Simulation summary

tetragonal KBe4As3 (space group #123)
functional: r2SCANh
calculated Eg^dir: 1.692 eV